Simulation summary

CoPt3 (space group No. 123) by r²SCAN → L* 87, a* 0.00, CIELAB b* (+ yellow, − blue) 3, C*ab 3
LaAuGa2 (space group Cmcm) by r²SCAN → L* 81, a* -1, CIELAB b* (+ yellow, − blue) 1, C*ab 1
Y3Ni8Ga (space group No. 160) by r²SCAN → L* 80, a* 1, CIELAB b* (+ yellow, − blue) 5, C*ab 5
Ti3Al5 (space group No. 139) by r²SCAN → L* 79, a* 1, CIELAB b* (+ yellow, − blue) 2, C*ab 2
Ta2PdSe4S2 (space group No. 12) by r2SCAN+rVV10 → L* 66, a* -1, CIELAB b* (+ yellow, − blue) 1, C*ab 2
ZnInSb (space group No. 62) by r2SCAN+rVV10 → L* 88, a* -2, CIELAB b* (+ yellow, − blue) -2, C*ab 3
MgCuAu3 (space group No. 15) by r²SCAN → L* 87, a* 6, CIELAB b* (+ yellow, − blue) 11, C*ab 13
ErAu2 (space group No. 139) by r²SCAN → L* 80, a* -7, CIELAB b* (+ yellow, − blue) 17, C*ab 18
CrCuGa2 (space group No. 123) by r²SCAN → L* 81, a* -2, CIELAB b* (+ yellow, − blue) 0.00, C*ab 2
Sr2MgCu4Si3 (space group No. 115) by r²SCAN → L* 76, a* 4, CIELAB b* (+ yellow, − blue) 7, C*ab 8
Sc2GaGe2 (space group Immm) by r²SCAN → L* 78, a* 2, CIELAB b* (+ yellow, − blue) 2, C*ab 3
Ag9InGa2 (space group No. 123) by r²SCAN → L* 95, a* -5, CIELAB b* (+ yellow, − blue) 15, C*ab 16